Simulation summary

crystal	case	functional	remark	Bader partial charge q on one aluminum atom lying 2.6 Å from the defect center [e]	average Bader charge of 4 O atoms 3.2 Å from the defect center [e]	Bader partial charge q on one aluminum atom lying 3.2 Å from the defect center [e]	Bader partial charge q on one oxygen atom lying 3.5 Å from the defect center [e]	Bader partial charge q on one aluminum atom lying 3.7 Å from the defect center [e]	Bader partial charge q on one aluminum atom lying 4.1 Å from the defect center [e]
α-alumina	(F_O–F_O) defect complex, charge state -2	r²SCAN	the vacancy's electrons may be shared out unevenly	2.52	-1.67	2.52	-1.67	1.28	2.51